Simulation summary

crystal	case	functional	remark	oxygen-17 quadrupolar coupling C_Q [MHz]	η (EFG)
low-density amorphous InGaZnO4 (4.75 g/cm³)	O atom (bonded to 1 In and 2 Zn; 3.92 Å from the defect) at an O vacancy (charge 0; the missing O was bonded to 2 In and 1 Zn; nearest metals Zn at 1.6 Å, In at 1.9 Å, In at 2.5 Å, Ga at 3.0 Å and Ga at 3.5 Å)	r2SCAN	such values missed their lab check; a learned potential made the glass	5.43	0.12